We ran ωB97M-V/SMD//B3LYP-D4 with no outer waters on [AuI3]2- in aqueous media (trigonal planar, singlet) and found that its minimum Au–I Wiberg bond order is 0.20 and its highest Wiberg bond index (WBI) between Au and I is 0.35.